rVV10 gives elemental nitrogen (N) in C2221 (P = 1 GPa) a lowest optical phonon at the zone centre (negative if imaginary) of 51.06 cm⁻¹.
LDA gives AgPN2 in I-42d (P = 12 GPa) a volume of 10.1 Å³/atom.
r²SCAN+SOC gives ZnPdLaSi2 in I-4m2 a density of states within about 0.2 eV of the Fermi level of 0.240 states/eV per atom.
Tersoff (force field) gives zinc monoxide (ZnO) (+1% strain applied along the [11-20] axis) an energy relative to the unstrained cell of 0.352 meV/atom and a uniaxial stress, positive in tension of 0.761 GPa.
r²SCAN predicts that ZnHgSe2 in P-4m2 (P = 3 GPa) has a change in volume of -4.566 %.
PET-OMat-S (machine-learned potential) gives SnZn2Se3S in Cm a bulk modulus of 31 GPa.
MACE-MPA-0 (machine-learned potential) gives PtMo3NbTa3 in Pmmm a transverse speed of sound in a polycrystal of 2.543 km/s and an elastic Debye temperature of 331.8 K.
HSE06 predicts that Zn2HgMgTe4 in P-4m2 (in the unit cell of CdHgZn2Te4) has a computed smallest direct gap of 1.547 eV.
PET-OMAD-S (machine-learned potential) gives ScAuS2 in R-3m (remark: without LO-TO splitting) a highest zone-center phonon frequency of 417 cm-1.
r²SCAN+D3(BJ)-ATM gives Li2CsF3 in I4/mmm a static dielectric constant of 10.6.
HSE06+D3 gives AsCl2Br in P1 a computed smallest direct gap of 4.148 eV.
r²SCAN+rVV10 gives Ge2Sc2Se5 in R3m a volume of 24.0 Å³/atom.